First-principles data

orthorhombic V3GaC [#63] | PBEsol | DOS within ~0.4 eV of E_F 0.673 states/eV per atom
SrLaRh2N2 [P-4m2], O substituting for N, 1 in 8 | mBEEF | DOS within ~0.4 eV of E_F 0.425 states/eV per atom